When a Cl atom (bonded to Ti, and to Hf of the surface; one of 2 alike) of intact adsorbed TiCl4 on (001) facet of monoclinic-phase HfO2, fluorinated to 7.6 bridging F per nm² (surface coverage 0.95 nm⁻²) is calculated with r2SCAN ΔSCF on r2SCAN+rVV10 geometries (remark: its lab check passed, but had no case like this; one of several forms of this termination; the surface is metastable, as it has a lower form), the EB(Cl 2p3/2) (adsorbate-free surface E_vac = 0, calibrated to one experimental line) is 204.58 eV.
We ran r2SCAN ΔSCF on r2SCAN+rVV10 geometries on a Cl atom (in C6H18Cl2GeSbSi2; bonded to Ge; accepting an H bond from O; one of 2 alike) of the adsorbed product of the step O-GeCl3* + Sb(SiMe3)3 → O-GeCl2(Sb(SiMe3)2)* + SiMe3Cl (earlier: GeCl4 binds at O-H and loses Cl as HCl) on α-cristobalite SiO2 (101) with silanol number αOH = 4.9 nm⁻² (single silanols) (surface coverage 0.61 nm⁻²) (remark: its lab check passed, but had no case like this; the product may have lower forms; less sure, as electrons probably drifted into a level that the hole pulls down) and found that its EB(Cl 2p3/2) (adsorbate-free surface E_vac = 0, calibrated to one experimental line) is 205.16 eV.
We ran HSE06 ΔSCF on r2SCAN+rVV10 geometries on a Cl atom (bonded to Zr; one of 3 alike) of intact adsorbed ZrCl4 on Ge(100)-p(2×2) (clean, buckled dimers) (surface coverage 0.78 nm⁻²) (remark: its lab check passed, but had no case like this) and found that its EB(Cl 2p3/2) (adsorbate-free surface E_vac = 0, calibrated to one experimental line) is 203.21 eV.
When a Cl atom (in Cl3In; bonded to In; one of 2 alike) of reacted InCl3 (inserted into a surface Ge-Si bond) on Si0.5Ge0.5(100)-(2×1), with one H on each dimer atom (coverage 0.82 per nm²) is calculated with HSE06 ΔSCF on r2SCAN+rVV10 geometries (remark: its lab check passed, but had no case like this; one random arrangement of the alloy; other products may be lower), the EB(Cl 2p3/2) (adsorbate-free surface E_vac = 0, calibrated to one experimental line) is 202.68 eV.
When a Cl atom (in CH3Cl2Si; bonded to Si, and to Ti of the surface; one of 2 alike) of reacted SiMeCl3 (split into CH3Cl2Si (on Ti) and Cl (on Ti)) on bare TiN (100) substrate (surface coverage 0.86 nm⁻²) is calculated with r2SCAN ΔSCF on r2SCAN+rVV10 geometries (remark: its lab check passed, but had no case like this; other products may be lower), the Cl 2p3/2 binding energy (referenced to the Fermi level, calibrated to one measured line) is 199.83 eV.
We ran r2SCAN ΔSCF on r2SCAN+rVV10 geometries on a Cl atom (in Cl4MoO; bonded to Mo, and to Ta of the surface; one of 3 alike) of reacted MoOCl4 (split into Cl4Mo (on N and Ta) and O (on Ta)) on TaN(100) (cubic, clean, distorted) (surface coverage 0.65 nm⁻²) (remark: its lab check passed, but had no case like this; the thin slab distorts; the surface is metastable, as it has a lower form; the slab is probably too thin, so it may be 0.4 eV off; other products may be lower) and found that its Cl 2p3/2 binding energy (referenced to the Fermi level, calibrated to one measured line) is 199.16 eV.
When a Cl atom (bonded to B; Cl-B 1.90 Å; one of 2 alike) of intact adsorbed BCl3 on bare GaAs (110) substrate (surface coverage 0.74 nm⁻²) is calculated with PBEsol ΔSCF on r2SCAN+rVV10 geometries (remark: its lab check passed, but had no case like this), the EB(Cl 2p3/2) (adsorbate-free surface E_vac = 0, calibrated to one experimental line) is 204.25 eV.
We ran HSE06 ΔSCF on r2SCAN+rVV10 geometries on a Cl atom (bonded to Al) of intact adsorbed AlCl3 on (-111)-oriented monoclinic ZrO2 after surface hydroxylation (4.5 × 10¹⁴ OH/cm² in bridging sites) (surface coverage 0.75 nm⁻²) (remark: its lab check passed, but had no case like this; a bond of the surface opens) and found that its EB(Cl 2p3/2) (adsorbate-free surface E_vac = 0, calibrated to one experimental line) is 202.66 eV.
We ran HSE06 ΔSCF on r2SCAN+rVV10 geometries on a Cl atom (in Cl3Ti; bonded to Ti; one of 3 alike) of the adsorbed product of the step O-H* + TiCl4 → O-TiCl3* + HCl on a-Al2O3 functionalized with OH at 7.2 groups/nm² (surface coverage 0.90 nm⁻²) (remark: its lab check passed, but had no case like this; one small patch, and a learned potential made the glass; the surface is metastable, as it has a lower form; the product may have lower forms) and found that its EB(Cl 2p3/2) (adsorbate-free surface E_vac = 0, calibrated to one experimental line) is 204.21 eV.
We ran r2SCAN ΔSCF on r2SCAN+rVV10 geometries on a Cl atom (in ClH2Si; bonded to Si, and to Ti of the surface) of reacted SiH2Cl2 (split into ClH2Si (on O and Ti) and Cl (on Ti)) on bare anatase-phase TiO2 (101) substrate (surface coverage 0.86 nm⁻²) (remark: its lab check passed, but had no case like this; other products may be lower) and found that its EB(Cl 2p3/2) (adsorbate-free surface E_vac = 0, calibrated to one experimental line) is 205.01 eV.
We ran RPBE ΔSCF on r2SCAN+rVV10 geometries on a Cl atom (in ClO2W; bonded to W) of reacted WO2Cl2 (split into ClO2W (on Cu) and Cl (on Cu)) on clean Cu(111) (surface coverage 1.14 nm⁻²) (remark: its lab check passed, but had no case like this; other products may be lower) and found that its Cl 2p3/2 binding energy (referenced to the Fermi level, calibrated to one measured line) is 199.02 eV.